Calculated properties

Compound  Functional  Remark  Maximum binding energy over all sites, relative to the free atom (positive = bound) [eV]  ΔE_min (ref. adatom on pristine sheet) [eV]
one Sn adatom on free-standing monolayer 1H-MoS2 with a 21.8° pentagon-heptagon tilt boundary containing S-S bonds  RPBE on r2SCAN+rVV10 geometries  the same calculation in r2SCAN+rVV10 missed its lab check  1.74  -1.11